## Co₂Si (P6₃/mmc), at 4 GPa
GGA-PBEsol results
electronic density of states near the Fermi level (within about 0.2 eV): 0.864 states/eV per atom

## MoWN₂Cl₂ (P6̄m2), at 5 GPa
PBE+D3(BJ) results
volume: 13.0 Å3/atom

## AlGa₅Sb₆ (P3m1)
r²SCAN results
theoretical minimum direct energy gap: 0.519 eV

## AlGaP₂ (R3m), under biaxial strain of -2.25% in the (112̄0) plane, other dimensions fixed
GGA-PBEsol results
strain energy: 13.99 meV/atom
mean in-plane stress σ∥ (positive = tensile): -5.130 GPa